Computed values

We ran r2SCAN+rVV10 on LiO2 (C2/m) and found that its D_calc is 2.00 g/cm^3, its energy above the convex hull of competing phases is 208 meV/atom and its cohesive energy is 3.28 eV atom⁻¹.
When GaTeCl (Pnnm) is calculated with r2SCAN+rVV10, the D_calc is 4.49 g/cm^3, the energy above the convex hull of competing phases is -53 meV/atom and the cohesive energy is 3.16 eV atom⁻¹. In the lab, GaTeCl (phase not stated) shows a density of 4.17 g/cm³.
When Ba2MgCl6 (Fm-3m) is calculated with r2SCAN+rVV10, the D_calc is 3.79 g/cm^3, the energy above the convex hull of competing phases is 51 meV/atom and the cohesive energy is 4.28 eV atom⁻¹.
We ran r2SCAN on SrMnAsF (P4/nmm) and found that its D_calc is 5.06 g/cm^3, its energy above the convex hull of competing phases is -55 meV/atom and its cohesive energy is 4.42 eV atom⁻¹.
We ran rev-vdW-DF2 on NbOI3 (C2) and found that its D_calc is 5.25 g/cm^3 and its energy above the convex hull of competing phases is -4 meV/atom.
We ran r2SCAN on Cs3MoN3 (C2/m) and found that its D_calc is 4.97 g/cm^3, its energy above the convex hull of competing phases is 19 meV/atom and its cohesive energy is 3.60 eV atom⁻¹.
We ran r2SCAN on scheelite-type LiBiF4 and found that its D_calc is 6.23 g/cm^3, its energy above the convex hull of competing phases is -1 meV/atom and its cohesive energy is 4.03 eV atom⁻¹.
When Ta2WB2 (P4/mbm) is calculated with r2SCAN, the D_calc is 15.50 g/cm^3, the energy above the convex hull of competing phases is -24 meV/atom, the cohesive energy is 7.98 eV atom⁻¹ and the total DOS at the Fermi energy is 0.19 per eV per atom.